DFT results

- amorphous Ga-Zn oxide (Ga:Zn = 1:5), Zn atom (bonded to 4 O; 3.91 Å from the defect) at an O vacancy holding one H (charge +1; as H on metal; the missing O was bonded to 4 Zn; nearest metals Zn at 1.6 Å, Zn at 2.0 Å, Zn at 2.1 Å, Zn at 2.9 Å and Zn at 3.5 Å): LAK on r2SCAN geometries (remark: such values missed their lab check; a learned potential made the glass; the sign means little, as η is near 1) ⁶⁷Zn quadrupole coupling C_Q (eQV_zz/h) -20.6 MHz